Compound; Symmetry; Case; Functional; Remark; Result
In₄Ga₂PAs₅; #1; neutral arsenic self-interstitial, pure-element reservoirs, 36-atom supercell; DFT-HSE06; doubtful: it includes the strain energy of another functional's geometry; formation enthalpy 2.98 eV
SrRhNiGa2; I-4m2; (100) surface, 6.2 Å film; DFT-PBEsol; -; mean density of states in a window of roughly ±0.2 eV centred on EF 0.561 states/eV per atom
iron monogermanide; #221; -; rMS-RPBEl; doubtful; mean density of states in a window of roughly ±0.4 eV centred on EF 0.339 states/eV per atom
U₂Ni₂In; #127; -; DFT-PBEsol; -; "mean density of states in a window of roughly ±0.2 eV centred on EF 2.388 states/eV per atom; spin polarisation near the Fermi level 69.44 %; largest local magnetic moment (spin contribution) 1.025 μ_B"